First-principles data

HISS gives the S-Sn pair (S_O–Sn_Si) in low quartz (SiO₂) (N↑ − N↓ equivalent to 0 μB at q = +2 and 1 μB at q = +1, higher-lying local minimum at q = +2) (remark: it has rearranged away from the named sites; one charge is never the lowest (negative U); a lower electronic state was found; such values missed their lab check) a relaxation energy (charge +2, from the geometry of charge +1) of 2.81 eV and a relaxation energy (charge +1, from the geometry of charge +2) of 3.91 eV.